wurtzite AlN [P63mc], Zn on Al's site next to a vacancy of N, net spin 1 μB at charge +1 and 0 μB at charge 0 | DD-r2SCAN (remark: such values missed their lab check) | structural relaxation energy of the q = +1 state from the atomic positions of the q = 0 state 1.10 eV | S (q = +1, from the q = 0 geometry) 34 | effective phonon energy at charge +1, +1/0 configuration coordinate 28 meV | structural relaxation energy of the q = 0 state from the atomic positions of the q = +1 state 1.22 eV | S (q = 0, from the q = +1 geometry) 32 | effective phonon energy at charge 0, +1/0 configuration coordinate 34 meV
4H-SiC [P6_3mc], Zn incorporated on the Si sublattice (Zn_Si), hexagonal (h) Si lattice site, total magnetic moment 2 μB in charge state 0 and 1 μB in charge state -1, metastable form for charges 0 and -1 | DD-r2SCAN (remark: the spin is unsure; such values missed their lab check) | structural relaxation energy of the q = 0 state from the atomic positions of the q = -1 state 0.31 eV | S (q = 0, from the q = -1 geometry) 5.8 | effective phonon energy at charge 0, 0/-1 configuration coordinate 45 meV | structural relaxation energy of the q = -1 state from the atomic positions of the q = 0 state 0.32 eV | S (q = -1, from the q = 0 geometry) 5.3 | effective phonon energy at charge -1, 0/-1 configuration coordinate 52 meV
cubic GaP, Cu incorporated on the Ga sublattice (Cu_Ga), net magnetization 1 μB (q = -1), 0 μB (q = -2) | HISS (remark: such values missed their lab check) | structural relaxation energy of the q = -1 state from the atomic positions of the q = -2 state 0.15 eV | S (q = -1, from the q = -2 geometry) 7.0 | effective phonon energy at charge -1, -1/-2 configuration coordinate 19 meV | structural relaxation energy of the q = -2 state from the atomic positions of the q = -1 state 0.15 eV | S (q = -2, from the q = -1 geometry) 7.0 | effective phonon energy at charge -2, -1/-2 configuration coordinate 20 meV
HfO2 [Pca21], W on Hf's site, net spin 1 μB at charge +1 and 2 μB at charge 0 | DFT-r2SCAN (remark: such values missed their lab check) | structural relaxation energy of the q = +1 state from the atomic positions of the q = 0 state 0.87 eV | S (q = +1, from the q = 0 geometry) 17 | effective phonon energy at charge +1, +1/0 configuration coordinate 44 meV | structural relaxation energy of the q = 0 state from the atomic positions of the q = +1 state 0.88 eV | S (q = 0, from the q = +1 geometry) 17 | effective phonon energy at charge 0, +1/0 configuration coordinate 43 meV
anatase TiO2 [I41/amd], Zn on Ti's site, net spin 1 μB at charge -1 and 0 μB at charge -2 | DD-r2SCAN (remark: one charge is never the lowest (negative U); from an extrapolated curve; such values missed their lab check) | structural relaxation energy of the q = -1 state from the atomic positions of the q = -2 state 1.34 eV | S (q = -1, from the q = -2 geometry) 31
α-quartz GeO2 [P3_121], Y incorporated on the Ge sublattice (Y_Ge), net magnetization 1 μB (q = 0), 0 μB (q = -1) | DFT-HSE06 (remark: the same atoms are lower as another defect; such values missed their lab check) | structural relaxation energy of the q = 0 state from the atomic positions of the q = -1 state 1.06 eV | structural relaxation energy of the q = -1 state from the atomic positions of the q = 0 state 1.95 eV
alpha-Al2O3 [R-3c], Co on Al's site, net spin 1 μB at charge +1 and 0 μB at charge 0 | DFT-HSE06 (remark: such values missed their lab check) | structural relaxation energy of the q = +1 state from the atomic positions of the q = 0 state 0.88 eV | S (q = +1, from the q = 0 geometry) 9.7 | effective phonon energy at charge +1, +1/0 configuration coordinate 81 meV | structural relaxation energy of the q = 0 state from the atomic positions of the q = +1 state 0.92 eV | S (q = 0, from the q = +1 geometry) 9.9 | effective phonon energy at charge 0, +1/0 configuration coordinate 84 meV
monoclinic ZrO2 [P2_1/c], Fe incorporated on the Zr sublattice (Fe_Zr), net magnetization 4 μB (q = 0), 5 μB (q = -1) | HISS (remark: the spin is unsure; such values missed their lab check) | structural relaxation energy of the q = 0 state from the atomic positions of the q = -1 state 0.94 eV | S (q = 0, from the q = -1 geometry) 21 | effective phonon energy at charge 0, 0/-1 configuration coordinate 37 meV | structural relaxation energy of the q = -1 state from the atomic positions of the q = 0 state 1.33 eV | S (q = -1, from the q = 0 geometry) 31 | effective phonon energy at charge -1, 0/-1 configuration coordinate 38 meV
wurtzite ZnO [P63mc], As on O's site, net spin 1 μB at charge 0 and 0 μB at charge -1 | HISS (remark: such values missed their lab check) | structural relaxation energy of the q = 0 state from the atomic positions of the q = -1 state 0.70 eV | S (q = 0, from the q = -1 geometry) 20 | effective phonon energy at charge 0, 0/-1 configuration coordinate 29 meV | structural relaxation energy of the q = -1 state from the atomic positions of the q = 0 state 0.73 eV | S (q = -1, from the q = 0 geometry) 20 | effective phonon energy at charge -1, 0/-1 configuration coordinate 31 meV
zinc-blende BAs, vacant As site (Va_As), net magnetization 1 μB (q = 0), 0 μB (q = -1) | DFT-r2SCAN (remark: the same atoms are lower as another defect; the spin is unsure; may be a broken-symmetry spin state; such values missed their lab check) | structural relaxation energy of the q = 0 state from the atomic positions of the q = -1 state 0.06 eV | S (q = 0, from the q = -1 geometry) 2.1 | effective phonon energy at charge 0, 0/-1 configuration coordinate 27 meV | structural relaxation energy of the q = -1 state from the atomic positions of the q = 0 state 0.06 eV | S (q = -1, from the q = 0 geometry) 2.1 | effective phonon energy at charge -1, 0/-1 configuration coordinate 27 meV
diamond cubic Si [Fd-3m], N–C complex (N_i–C_i), net magnetization 1 μB (q = 0), 0 μB (q = -1) | HISS (remark: such values missed their lab check) | structural relaxation energy of the q = 0 state from the atomic positions of the q = -1 state 0.12 eV | S (q = 0, from the q = -1 geometry) 3.0 | effective phonon energy at charge 0, 0/-1 configuration coordinate 41 meV | structural relaxation energy of the q = -1 state from the atomic positions of the q = 0 state 0.12 eV | S (q = -1, from the q = 0 geometry) 2.9 | effective phonon energy at charge -1, 0/-1 configuration coordinate 43 meV
cubic diamond (C), Ag substitutional (Ag_C), net magnetization 1 μB (q = +2), 2 μB (q = +1) | DFT-HSE06 (remark: the spin is unsure; such values missed their lab check) | structural relaxation energy of the q = +2 state from the atomic positions of the q = +1 state 0.18 eV | S (q = +2, from the q = +1 geometry) 5.4 | effective phonon energy at charge +2, +2/+1 configuration coordinate 33 meV | structural relaxation energy of the q = +1 state from the atomic positions of the q = +2 state 0.18 eV | S (q = +1, from the q = +2 geometry) 5.3 | effective phonon energy at charge +1, +2/+1 configuration coordinate 33 meV
ordered Hf0.5Zr0.5O2 [Pc], La incorporated on the Zr sublattice (La_Zr), net magnetization 2 μB (q = +1), 1 μB (q = 0) | DFT-HSE06 (remark: the same atoms are lower as another defect; from an extrapolated curve; such values missed their lab check) | structural relaxation energy of the q = +1 state from the atomic positions of the q = 0 state 1.04 eV | S (q = +1, from the q = 0 geometry) 29
tetragonal rutile SnO2, Zn incorporated on the Sn sublattice (Zn_Sn), net magnetization 1 μB (q = -1), 0 μB (q = -2) | DD-r2SCAN (remark: such values missed their lab check) | structural relaxation energy of the q = -1 state from the atomic positions of the q = -2 state 1.07 eV | S (q = -1, from the q = -2 geometry) 33 | effective phonon energy at charge -1, -1/-2 configuration coordinate 27 meV | structural relaxation energy of the q = -2 state from the atomic positions of the q = -1 state 1.37 eV | S (q = -2, from the q = -1 geometry) 39 | effective phonon energy at charge -2, -1/-2 configuration coordinate 31 meV
quartz (SiO2) [P3_221], O–P complex (O_i–P_Si), spin magnetic moments of 0 and 1 μB in charge states +1 and 0, respectively, metastable in charge state 0 | DFT-r2SCAN (remark: from an extrapolated curve; such values missed their lab check) | structural relaxation energy of the q = +1 state from the atomic positions of the q = 0 state 2.76 eV | structural relaxation energy of the q = 0 state from the atomic positions of the q = +1 state 4.68 eV
HfSiO4 [I41/amd], Sb on Hf's site, net spin 0 μB at charge -3 and 1 μB at charge -4 | DD-r2SCAN (remark: one charge is never the lowest (negative U); such values missed their lab check) | structural relaxation energy of the q = -3 state from the atomic positions of the q = -4 state 1.59 eV | S (q = -3, from the q = -4 geometry) 50 | effective phonon energy at charge -3, -3/-4 configuration coordinate 27 meV | structural relaxation energy of the q = -4 state from the atomic positions of the q = -3 state 1.36 eV | S (q = -4, from the q = -3 geometry) 44 | effective phonon energy at charge -4, -3/-4 configuration coordinate 26 meV
β-Si3N4 [P6_3/m], Si–Mg complex (Si_N–Mg_Si), N site, CN = 3 (Si), d_avg = 1.73 Å, M = 1 μB (q = 0), 0 μB (q = -1), metastable at q = 0 | DD-r2SCAN (remark: it has rearranged away from the named sites; such values missed their lab check) | structural relaxation energy of the q = 0 state from the atomic positions of the q = -1 state 1.09 eV | S (q = 0, from the q = -1 geometry) 30 | effective phonon energy at charge 0, 0/-1 configuration coordinate 32 meV | structural relaxation energy of the q = -1 state from the atomic positions of the q = 0 state 1.07 eV | S (q = -1, from the q = 0 geometry) 27 | effective phonon energy at charge -1, 0/-1 configuration coordinate 34 meV
hexagonal La2O3 [P-3m1], N on O's site, net spin 0 μB at charge +5 and 1 μB at charge +4 | DFT-HSE06 (remark: an unsure charge correction; such values missed their lab check) | structural relaxation energy of the q = +5 state from the atomic positions of the q = +4 state 1.41 eV | S (q = +5, from the q = +4 geometry) 46 | effective phonon energy at charge +5, +5/+4 configuration coordinate 27 meV | structural relaxation energy of the q = +4 state from the atomic positions of the q = +5 state 1.50 eV | S (q = +4, from the q = +5 geometry) 49 | effective phonon energy at charge +4, +5/+4 configuration coordinate 27 meV
α-Ge, N–Al complex (N_Ge–Al_Ge), net magnetization 0 μB (q = 0), 1 μB (q = -1) | DD-r2SCAN (remark: one charge is never the lowest (negative U); from an extrapolated curve; such values missed their lab check) | structural relaxation energy of the q = -1 state from the atomic positions of the q = 0 state 0.24 eV | S (q = -1, from the q = 0 geometry) 20
zinc-blende CdTe [F-43m], Mo incorporated on the Cd sublattice (Mo_Cd), net magnetization 3 μB (q = +1), 4 μB (q = 0) | HISS (remark: such values missed their lab check) | structural relaxation energy of the q = +1 state from the atomic positions of the q = 0 state 0.34 eV | S (q = +1, from the q = 0 geometry) 37 | effective phonon energy at charge +1, +1/0 configuration coordinate 9 meV | structural relaxation energy of the q = 0 state from the atomic positions of the q = +1 state 0.33 eV | S (q = 0, from the q = +1 geometry) 35 | effective phonon energy at charge 0, +1/0 configuration coordinate 9 meV
wurtzite GaN, F–vacancy complex (F_i–Va_Ga), net magnetization 2 μB (q = 0), 1 μB (q = -1) | DD-r2SCAN (remark: the same atoms are lower as another defect; the spin is unsure; such values missed their lab check) | structural relaxation energy of the q = 0 state from the atomic positions of the q = -1 state 0.60 eV | S (q = 0, from the q = -1 geometry) 15 | effective phonon energy at charge 0, 0/-1 configuration coordinate 33 meV | structural relaxation energy of the q = -1 state from the atomic positions of the q = 0 state 0.66 eV | S (q = -1, from the q = 0 geometry) 16 | effective phonon energy at charge -1, 0/-1 configuration coordinate 35 meV
β-Ga2O3, O–H complex (O_i–H_i), spin magnetic moments of 1 and 0 μB in charge states 0 and -1, respectively, metastable in charge state 0 | DFT-HSE06 (remark: one charge is never the lowest (negative U); such values missed their lab check) | structural relaxation energy of the q = 0 state from the atomic positions of the q = -1 state 1.40 eV | S (q = 0, from the q = -1 geometry) 52 | effective phonon energy at charge 0, 0/-1 configuration coordinate 23 meV | structural relaxation energy of the q = -1 state from the atomic positions of the q = 0 state 2.41 eV | S (q = -1, from the q = 0 geometry) 64 | effective phonon energy at charge -1, 0/-1 configuration coordinate 35 meV
bixbyite In2O3 [Ia-3], As on O's site, net spin 1 μB at charge +2 and 0 μB at charge +1 | DFT-r2SCAN (remark: it has rearranged away from the named sites; one charge is never the lowest (negative U); such values missed their lab check) | structural relaxation energy of the q = +2 state from the atomic positions of the q = +1 state 0.65 eV | S (q = +2, from the q = +1 geometry) 21 | effective phonon energy at charge +2, +2/+1 configuration coordinate 24 meV | structural relaxation energy of the q = +1 state from the atomic positions of the q = +2 state 0.71 eV | S (q = +1, from the q = +2 geometry) 22 | effective phonon energy at charge +1, +2/+1 configuration coordinate 26 meV
zinc-blende GaAs, F incorporated on the As sublattice (F_As), net magnetization 1 μB (q = +1), 0 μB (q = 0) | DFT-r2SCAN (remark: one charge is never the lowest (negative U); it has rearranged away from the named sites; from an extrapolated curve; such values missed their lab check) | structural relaxation energy of the q = +1 state from the atomic positions of the q = 0 state 0.62 eV